Simulation summary

## reaction Ru(C6H6)(chd)(g) + 3 [Al(N(CH3)2)3]2(g) → RuAl6(s) + chd(g) + C6H6(g) + 17/2 HN(CH3)2(g) + 19/2 CH3NCH2(g) + 1/2 H2(g), chd: 1,3-cyclohexadiene
r2SCAN+rVV10//rev-vdW-DF2 results
remark: this method missed its lab check, putting depositions too far uphill
reaction energy from total electronic energies: 20.00 eV
reaction Gibbs energy at 200 °C with all gaseous species at partial pressures of 1 bar: 5.41 eV
reaction Gibbs energy at 300 °C with all gaseous species at partial pressures of 1 bar: 2.63 eV
reaction Gibbs energy at 400 °C with all gaseous species at partial pressures of 1 bar: -0.14 eV

## clean TiN(100), reaction RuO4 → RuO3* + O* at a full inhibitor layer of benzotriazole (bound by benzotriazole → C6H4N3* + ½ H2; 5.0 per nm²), A = 1.78 nm², P = 10 Pa
transition-state theory on r2SCAN+rVV10 results
remark: not checked against measurements; from a constrained structure, not a true saddle; the adsorbed precursor is ionized, so this holds only at about one per cell; the final products' energy is unknown; the top may be a constrained point on the way into the layer; with estimated vibrations
lg(r_net / s⁻¹) per site, competing pathways excluded, T = 150 °C: -24.9
lg(r_net / s⁻¹) per site, competing pathways excluded, T = 250 °C: -20.0
lg(r_net / s⁻¹) per site, competing pathways excluded, T = 350 °C: -16.7

## native copper oxide modeled as Cu₂O(100) with 5.6 bridging OH nm⁻², MoOF4 adsorbed, 1.43 nm² supercell
r2SCAN+rVV10 results
remark: not checked against measurements; an electron probably moves on adsorption
molecular adsorption energy (negative if bound): -1.78 eV

## monoclinic HfO2 [P21/c], Si on Hf's site next to Si on Hf's site, charge -2, C1 symmetry, local vibrational mode: the highest of 2, mainly a stretch of O-Si
HSE06 at r2SCAN's lattice results
remark: its lab check passed, but had no case like this
harmonic frequency ω: 913 cm-1

## Si(110) with H termination away from the reaction site, reaction GeH3* + H* → GeH2* + H2(g) (elimination from an adsorbed fragment; the group's H leaves with the other site's H) at two bonded surface atoms (Ge-GeH3 and Ge-H), 1.25 nm² surface cell
r2SCAN+rVV10 results
ZPE contribution to the activation energy: -0.09 eV

## aqueous-phase Si–Cl bond breaking by F⁻ attack on a Si(SiH₃)₃–Cl cluster representing silicon after halogen etching, 6 extra explicit H2O, [etchant] = 1 M, associative pathway
ωB97M-V/C-PCM//B3LYP-D4 results
remark: this method missed its lab check; the change with temperature is unreliable; rough, as its top isn't a saddle
common logarithm of the transition-state theory (TST) rate per bond per second in 1 molar etchant at 80 °C: 7.0

## loss of one H atom from adsorbed CH₃CHCH to the surface, forming CH₃CCH* and H*, on Si-terminated NbSi₂(101̄2)
rev-vdW-DF2 results
remark: not checked against measurements
energy of reaction with all species adsorbed separately: -0.11 eV

## w-AlN, uniform switching path through layered-hexagonal, (0001) film, ε_biax = 0%
r2SCAN meta-GGA results
remark: not checked against measurements
switching barrier E_b: 440.3 meV per formula unit

## unimolecular decomposition of CrO₂Cl(g) to CrO₂(g) and Cl(g)
B2GP-PLYP-D3(BJ)//ωB97X-D3(BJ) results
remark: not checked against measurements; the double hybrid and the other functionals disagree; spin-contaminated
bond dissociation energy at 0 K: 2.08 eV

## amorphous SiO₂ with a methylated surface, used as a model of SiOCH, having 2.8 Si-CH₃ and 1.4 OH per square nanometer, reaction Ru(tmm)(CO)3 → Ru(tmm)(CO)2* + CO (Ru(tmm)(CO)3 = tricarbonyl(trimethylenemethane)ruthenium) at a full inhibitor layer of butyl(dimethylamino)dimethylsilane (bound by SiMe2(nBu)(NMe2) + H* → SiC6H15* + C2H7N; 0.7 per nm²), 1.45 nm² supercell
rev-vdW-DF2//r2SCAN+rVV10 results
remark: not checked against measurements; one patch of a glass that a learned potential made; the slab may have a lower form
E(adsorbed products) − E(separated reactants): 1.45 eV
reaction energy to the fully separated products, referenced to the separated reactants: 1.64 eV

## one Pt atom on substrate-free monolayer 1H-MoSe₂ with a Mo-centred vacancy including three of its first-shell Se atoms (cut from the top face), adsorption geometry, approach from the underside
r2SCAN+rVV10 results
net Bader charge of Pt: -0.38 e
site-projected moment of Pt (Hirshfeld scheme): 0.00 Bohr magnetons
total spin moment M_tot: 0 Bohr magnetons
distance of closest approach between Pt and Se atoms: 2.41 angstrom
distance of closest approach between Pt and Mo atoms: 2.95 angstrom

## 4H-SiC, C–C defect pair (Cᵢ–C_Si), 4H polytype, charge +1, Cs symmetry, local vibrational mode: the 3rd highest of 7
r2SCAN meta-GGA results
Δω_harm (¹²C→¹³C at both defect C atoms): -22.8 cm-1

## the reaction IrO(CH2CHCH2)* → Ir(CH2CHCH2)* + O* on Ir(211)
harmonic transition-state theory on rev-vdW-DF2 results
remark: this method missed its lab check on barriers; the barrier may be too low, as DFT didn't follow the whole path
log10 of the forward rate constant in s⁻¹ at 200 °C: 8.5
log10 of the forward rate constant in s⁻¹ at 300 °C: 9.4
log10 of the forward rate constant in s⁻¹ at 400 °C: 10.0
log10 of the reverse rate constant in s⁻¹ at 300 °C, per site at unit coverages: 3.1

## amorphous phase of In-Ga-Zn-O with 2:3:1 cation stoichiometry, Ga atom (neighbours O at 1.79, 1.87 and 1.87 Å; H at 1.60 Å; nearest metal In at 3.04 Å; 1.6 Å from the defect) at an O vacancy holding one H (charge +1; as H on metal; the missing O was bonded to 2 In and 1 Ga; nearest metals Ga at 1.7 Å, In at 2.1 Å, In at 3.3 Å, In at 3.5 Å and Ga at 3.6 Å)
r2SCAN meta-GGA results
remark: such values missed their lab check; a learned potential made the glass
quadrupole interaction constant C_Q of the ⁷¹Ga nucleus: -21.0 MHz
EFG asymmetry parameter η: 0.77

## hydroxylated (1̄11) surface of monoclinic ZrO₂, with 4.5 bridging OH groups per nm², H2 adsorbed on a full inhibitor layer of butanal (bound by butanal + H* → C4H9O*; 3.0 per nm²), 1.33 nm² supercell
r2SCAN+rVV10 results
remark: this method missed its lab check on layers' densities and losses; the reference surface relaxed to a lower form
molecular adsorption energy (negative if bound): -0.10 eV

## reaction EtCpH* → (EtCp)* + H* on Al/Co-terminated CoAl(110), EtCpH: 1-ethylcyclopentadiene
RPBE//rev-vdW-DF2 results
E_TS − E_IS, with the adsorbed reactant as initial state: 0.44 eV
E_TS relative to the gas-phase reactant: 0.14 eV

## IrO₂ [P4₂/mnm], Wᵢ diffusion
r2SCAN meta-GGA results
Bader charge on W at the saddle point: 2.12 e
magnetic moment of W at the transition state: 0.74 Bohr magnetons
relaxation volume at the saddle point: 17.0 Å^3
nearest tungsten-oxygen distance at the transition state: 1.98 angstrom
nearest tungsten-iridium distance at the transition state: 2.52 angstrom

## reaction Al(N(CH3)2)2(CH3)* → Al(N(CH3)2)(CH3)* + N(CH3)2* on Al-terminated Al3Ti(110)
harmonic transition-state theory on rev-vdW-DF2 results
remark: this method missed its lab check on barriers
log10 of the forward rate constant in s⁻¹ at 200 °C: 5.0
log10 of the forward rate constant in s⁻¹ at 300 °C: 6.4
log10 of the forward rate constant in s⁻¹ at 400 °C: 7.4
log10 of the reverse rate constant in s⁻¹ at 300 °C, per site at unit coverages: 4.9
log₁₀ of the surface reaction probability per collision from the gas phase at 300 °C: 0.0

## the gas-phase dissociation SO(OH)2⁻ (in loosely held pieces) → S(OH)2⁻ + O, parent molecule: sulfurous acid
ωB97M-V//ωB97X-D3(BJ) results
remark: not checked against measurements
0 K dissociation energy: 6.84 eV

## bare W(110) slab, reaction [C2H5S]* + HfCl4 → Cl* + [C2H5S]HfCl3* at a full inhibitor layer of diethyl sulfide (bound by Et2S → C2H5S* + C2H5*; 2.7 per nm²), A = 1.48 nm², P = 10 Pa
transition-state theory on r2SCAN+rVV10 results
remark: not checked against measurements; an unconfirmed saddle; the product can fall back, so it assumes a further step that takes 1 s; the separated products may be too high; with estimated vibrations
lg(r_net / s⁻¹) per site, competing pathways excluded, T = 150 °C: -6.8
lg(r_net / s⁻¹) per site, competing pathways excluded, T = 250 °C: -8.2
lg(r_net / s⁻¹) per site, competing pathways excluded, T = 350 °C: -9.1

## amorphous phase of In-Ga-Zn-O with 2:1:1 cation stoichiometry, O atom (bonded to 3 In and 1 Zn at 1.94 to 2.19 Å), defect-free, melt-quenched sample 2
r2SCAN with semicore states results
remark: such values missed their lab check; a learned potential made the glass
electric quadrupole coupling constant C_Q of the O-17 nucleus: -1.64 MHz

## HfZrO₄ [Pc], N replacing O (N_O), polar orthorhombic phase, Hf and Zr in alternate (001) planes, charge +3, on the O site with 2 Zr at 2.04 to 2.16 Å and 1 Hf at 2.13 Å, atom: Hf with 6 O at 2.05 to 2.13 Å and 1 N at 2.19 Å, 2.2 Å from the defect
PBEsol ΔSCF on r2SCAN geometries results
remark: such values missed their lab check, which had only other elements; the frozen core may make Hf's shifts 10 to 20% too large
Hf 4f core-level shift relative to the perfect crystal: 0.21 eV

## gas-phase ion-pair formation e⁻ + nPrSH → nPr⁺ (rearranged) + SH⁻ + e⁻, parent molecule: 1-propanethiol
r2SCAN-D4//ωB97X-D3(BJ) results
remark: not checked against measurements
thermodynamic energy threshold E_thr at 0 K: 7.94 eV

## gaseous CFClBr⁺, singlet, cation of: bromochlorofluoromethyl radical
ωB97X-D3(BJ) results
energy of zero-point vibrations: 0.269 eV

## amorphous phase of In-Ga-Zn-O with 1:4:1 cation stoichiometry, Ga atom (bonded to 5 O at 1.87 to 2.02 Å), defect-free, melt-quenched sample 1
LAK on r2SCAN geometries results
remark: such values missed their lab check; a learned potential made the glass
quadrupole interaction constant C_Q of the ⁷¹Ga nucleus: 14.4 MHz

## amorphous phase of In-Ga-Zn-O with 2:1:3 cation stoichiometry, O atom (bonded to 3 Zn; 1.40 Å from the defect) at interstitial H (charge -1; as a hydroxyl; nearest metals Zn at 2.4 Å, Zn at 2.5 Å, In at 2.6 Å, In at 2.6 Å and In at 2.7 Å)
r2SCAN meta-GGA results
remark: such values missed their lab check; a learned potential made the glass; metals trap two of the electrons, and in HSE06 such forms are almost never as stable as charge +1; includes a lasting rearrangement of the glass
electric quadrupole coupling constant C_Q of the O-17 nucleus: 3.17 MHz
EFG asymmetry parameter η: 0.63

## beta-Ga₂O₃ [C2/m], W replacing Ga (W_Ga), at the Ga site with 6 O neighbors (average distance 2.00 Å), spin moment 1 μB in the +2 charge state and 2 μB in the +1 charge state
r2SCAN meta-GGA results
remark: the host also self-traps holes; such barriers missed their lab check, and real ones can be far lower
classical hole trapping barrier from configuration-coordinate potential energy curves, defect charge +1 before capture: 0.49 eV

## single Li atom on free-standing monolayer 1H-MoS₂ with one S of the top layer substituted by O
RPBE on r2SCAN+rVV10 geometries results
remark: the same calculation in r2SCAN+rVV10 missed its lab check
E_b at the lowest-energy site, relative to the free atom (positive = bound): 1.79 eV
energy at the penetration transition state, referenced to the free atom: 3.20 eV
energy at the global minimum site vs. adatom on the pristine sheet: -0.39 eV
energy at the through-sheet saddle point with respect to an adatom on the defect-free sheet: 4.61 eV

## association complex formed by InCl₃ and SiH₂Cl₂ in the gas phase before they exchange ligands to yield InHCl₂ and SiHCl₃, singlet spin state
ωB97X-D3(BJ) results
r(Si–Cl) for the bond made in the reaction: 3.69 angstrom
Mayer bond order (MBO) of the Si–Cl bond created during the reaction: 0.02

## the reaction CH3C(C)OH* + O* → CH3C(C)O* + OH* on Ru(0001)
harmonic transition-state theory on optB88-vdW//rev-vdW-DF2 results
remark: the same calculation in rev-vdW-DF2 missed its lab check on barriers; no saddle was found on the path
log10(k_f/s⁻¹) at 200 °C, per site at unit coverages: 8.0
log10(k_f/s⁻¹) at 300 °C, per site at unit coverages: 9.0
log10(k_f/s⁻¹) at 400 °C, per site at unit coverages: 9.7

## the gas-phase dissociation YH(OEt)2 → YH(OEt) + OEt
ωB97M-V//ωB97X-D3(BJ) results
remark: not checked against measurements; a structure keeps a stray imaginary mode
bond dissociation energy at 0 K: 4.92 eV

## IrAl [Pm3̄m], substitutional Sc on the Ir sublattice at an anti-phase boundary on (110), R = 1/2[11̄1], after in-plane sliding away from the ideal structure
RPBE on r2SCAN geometries results
remark: not checked against measurements
segregation energy at the site closest to the fault plane (negative = bound): -1.041 eV